Simulation summary

LiCuInGaO$_{4}$ (space group P3m1)
functional: MACE-MPA-0 (machine-learned potential)
remark: doubtful: the cell and its end members may not have kept one structure
enthalpy of mixing ΔH$_{mix}$ from the P-3m1 end members Cu$_{2}$InGaO$_{4}$ and Li$_{2}$InGaO$_{4}$: -5.988 meV per atom